Q: What does r2SCAN give for a (112)-oriented Ge2 Ir2 Lu1 surface [P4/nmm]?
A: The work function Φ is 4.39 eV.

Q: What does r2SCAN+rVV10 give for Sn3 Te4 [R-3m]?
A: The weighted surface energy of the Wulff shape is 0.29 J/m², the Wulff area ratio A_{hkl}/A_total for the dominant form is 39 %, the ECS flatness is 2.19, the particle elongation (Gibbs–Wulff construction) is 1, the Wulff crystal sphericity is 0.83 and the energy of formation for a particle 5 nanometres in size is -0.170 eV atom⁻¹.

Task: estimate the r2SCAN+rVV10 result for As4 Ba4 O3 Zn5 [I-4m2].
Answer: bulk modulus B_0 65 GPa

Q: What does r2SCAN give for N6 Si2 Ti3 [R-3m] (nonmagnetic calculation)?
A: The ρ is 4.24 g/cm³, the cohesive energy (E_coh) is 6.27 eV atom⁻¹ and the N(E_F) is 0.23 per eV per atom.